DFT results

r2SCAN meta-GGA gives YPuO5 (space group C2/c) a magnitude of ms(Pu) with SOC of 0.95 μB.
r2SCAN meta-GGA predicts that ScCoBi (space group F-43m) has a magnitude of ms(Co) with SOC of 1.13 μB.
r2SCAN meta-GGA gives Na4Ce3ThS8 (space group R-3m) a magnitude of ms(Ce) with SOC of 1.07 μB and a total ms (with SOC) of 3.79 μB per formula unit.
r2SCAN meta-GGA predicts that RaSrN4 (space group C2) has a magnitude of ms(N) with SOC of 0.24 μB.
r2SCAN+U+rVV10 gives MnAuCl4 (space group C2/c) a magnitude of ms(Mn) with SOC of 3.89 μB.
r2SCAN+rVV10 gives KCmNb6Cl18 (space group R3) an absolute local spin moment on curium including SOC of 6.49 μB and a total ms (with SOC) of 6.83 μB per formula unit.
r2SCAN meta-GGA gives Li12PuN6 (space group R-3) a magnitude of ms(Pu) with SOC of 2.07 μB.
r2SCAN+rVV10 predicts that CsUH2Br8 (space group P-1) has a magnitude of ms(U) with SOC of 1.09 μB.
r2SCAN+rVV10 predicts that TlCeCdTe3 (space group Cmcm) has a magnitude of ms(Ce) with SOC of 1.04 μB.
r2SCAN+rVV10 gives Cs3PtO2 (space group Pnnm) a magnitude of ms(Pt) with SOC of 0.32 μB and a magnitude of ms(O) with SOC of 0.17 μB.
r2SCAN meta-GGA gives LaVSn3 (space group P63/mmc) a magnitude of ms(V) with SOC of 2.01 μB.
r2SCAN meta-GGA gives Y2Ni2Te (space group P-6m2) a magnitude of ms(Ni) with SOC of 0.42 μB and a total ms (with SOC) of 1.03 μB per formula unit.